Calculated properties

1. monoclinic In<sub>2</sub>Cu<sub>3</sub>Sn<sub>2</sub> intermetallic (space group C2/m, No. 12): PBE E<sub>f</sub> 0.1 eV/atom
2. In2Al5P7 (space group R3m): PBEsol E<sub>f</sub> -0.4 eV/atom
3. Ge3Sn3N8 (space group P-6): PBEsol (remark: doubtful: it includes the strain energy of another functional's geometry) E<sub>f</sub> 0.0 eV/atom
4. rhombohedral platinum nickel silicide PtNi<sub>3</sub>Si<sub>4</sub> (space group R3, No. 146): PBEsol E<sub>f</sub> -0.4 eV/atom
5. In3GaAs2Sb2 (space group P-4m2): PBE+D4 (remark: doubtful: it includes the strain energy of another functional's geometry) E<sub>f</sub> -0.1 eV/atom
6. rhombohedral hafnium zirconium selenide HfZr<sub>4</sub>Se<sub>10</sub> (space group R-3m, No. 166): MACE-MPA-0 (machine-learned potential) E<sub>f</sub> -1.0 eV/atom
7. NbMoS2Se2 (space group P-6m2): PET-OMat-S (machine-learned potential) (remark: doubtful: it includes the strain energy of another functional's geometry) E<sub>f</sub> -0.8 eV/atom
8. RuScLa₂O₆ (space group Fm-3m): MACE-MPA-0 (machine-learned potential) E<sub>f</sub> -2.8 eV/atom
9. cubic Cu<sub>2</sub>PdSn intermetallic (space group Fm-3m, No. 225): LDA E<sub>f</sub> -0.1 eV/atom
10. tetragonal ZrHfGe<sub>2</sub>S<sub>8</sub> (space group P422, No. 89): PBE (remark: doubtful: it includes the strain energy of another functional's geometry) E<sub>f</sub> -0.8 eV/atom
11. tetragonal YSi<sub>2</sub>NbO<sub>8</sub> (space group I-4m2, No. 119): r²SCAN (remark: doubtful: it includes the strain energy of another functional's geometry) E<sub>f</sub> -3.2 eV/atom
12. Zr4CoPt3Si4 (space group Pm): PBE E<sub>f</sub> -1.1 eV/atom
13. tetragonal tin bismuth telluride SnBi<sub>2</sub>Te<sub>4</sub> (space group I-4m2, No. 119): r²SCAN E<sub>f</sub> -0.2 eV/atom; vs observed: SnBi2Te4 (R-3m): formation enthalpy -170.5 kJ/mol, or -0.2524 eV/atom (298 K, EMF)
14. orthorhombic W<sub>2</sub>C: PW91 (remark: doubtful: it includes the strain energy of another functional's geometry) E<sub>f</sub> -0.1 eV/atom; vs observed: W2C (phase not stated): formation enthalpy -6.3 kcal/mol (298 K, combustion calorimetry)
15. orthorhombic ZrSi<sub>2</sub>C<sub>2</sub>Sn (space group Imm2, No. 44): PBE E<sub>f</sub> 0.2 eV/atom
16. orthorhombic Ca<sub>2</sub>GeO<sub>4</sub> (space group Pbam, No. 55): PBE+D3(BJ) (remark: doubtful: it includes the strain energy of another functional's geometry) E<sub>f</sub> -2.6 eV/atom
17. RuPt5GeSi5 (space group Pm): r²SCAN (remark: doubtful: it includes the strain energy of another functional's geometry) E<sub>f</sub> -0.6 eV/atom
18. orthorhombic tantalum zinc germanide Ta<sub>2</sub>ZnGe (space group Pmmm, No. 47): PBE E<sub>f</sub> 0.0 eV/atom
19. tetragonal tin indium tantalum oxide Sn<sub>2</sub>InTaO<sub>6</sub> (space group P4/mmm, No. 123): PBE E<sub>f</sub> -1.7 eV/atom
20. rhombohedral zinc mercury selenide Zn<sub>3</sub>HgSe<sub>4</sub> (space group R3m, No. 160): LDA E<sub>f</sub> -0.5 eV/atom
21. Sr2LaTaO6 (space group P4/mmm): MACE-MPA-0 (machine-learned potential) E<sub>f</sub> -2.9 eV/atom
22. monoclinic tantalum niobium vanadium oxide TaNb<sub>2</sub>VO<sub>10</sub> (space group Pm, No. 6): MS2 (remark: doubtful: it includes the strain energy of another functional's geometry) E<sub>f</sub> -2.6 eV/atom
23. tetragonal lead tin telluride Pb<sub>4</sub>SnTe<sub>5</sub> (space group I4/mmm, No. 139): PBEsol E<sub>f</sub> -0.4 eV/atom
24. orthorhombic strontium zirconium titanium oxide Sr<sub>2</sub>ZrTiO<sub>6</sub> (space group Pmm2, No. 25): MACE-MPA-0+D3(BJ) (machine-learned potential) E<sub>f</sub> -3.4 eV/atom
25. Cu4GaAsO8 (space group I-4m2): r²SCAN E<sub>f</sub> -1.1 eV/atom
26. hexagonal Co<sub>2</sub>NiAl intermetallic (space group P-6m2, No. 187): PBE E<sub>f</sub> -0.1 eV/atom
27. orthorhombic hafnium tungsten oxide HfWO<sub>5</sub> (space group Amm2, No. 38): PBEsol E<sub>f</sub> -2.7 eV/atom
28. trigonal SnSi<sub>3</sub>O<sub>8</sub> (space group P3m1, No. 156): revTPSS (remark: doubtful: it includes the strain energy of another functional's geometry) E<sub>f</sub> -2.4 eV/atom
29. hexagonal tantalum arsenide TaAs (space group P6<sub>3</sub>mc, No. 186): PET-MAD-S 1.6 (machine-learned potential) E<sub>f</sub> 0.1 eV/atom
30. tetragonal CaHfAg<sub>2</sub>Sn<sub>4</sub> intermetallic (space group P4/mmm, No. 123): PET-OMat-S (machine-learned potential) E<sub>f</sub> -0.3 eV/atom
31. LaScAl2O6 (space group Fm-3m): PBEsol E<sub>f</sub> -3.2 eV/atom
32. KLiTa2O6 (space group C2): SevenNet-0 (machine-learned potential) E<sub>f</sub> -2.7 eV/atom